Formula, Symmetry, Case, Method, Result
MnAs2P2, C2/c, -, DFT (PBE), lattice parameter a 5.323 Å; cell length b 11.01 Å; unit cell dimension c 6.239 Å; angle β between the conventional lattice vectors a and c 112.0 deg
CrF7K3, "P4/mbm, No. 127", +3% [100] uniaxial strain, DFT (PBE), unit cell dimension c 5.602 Å; density 2.718 g/cm3; avg. NN distance rNN 2.163 Å; min. Cr–1NN distance 1.828 Å; longest Cr bond length in the first coordination shell 1.882 Å; average transverse strain -0.675 %
Se4SnZr, "I-4, No. 82", "(001) biaxial strain, ε = +1%", GLLB-SC, theoretical smallest valence-to-conduction band gap at the same k-point 2.207 eV
O8Si3Sn, "Immm, No. 71", -, r2SCAN+D3(BJ)-ATM, theoretical smallest valence-to-conduction band gap at the same k-point 4.632 eV